Calculated properties

GGA-PBEsol predicts that SrPbHfTiO6 (Pmmm) has a mean separation ⟨d⟩ between lead and its 12 closest neighbors of 2.843 angstrom.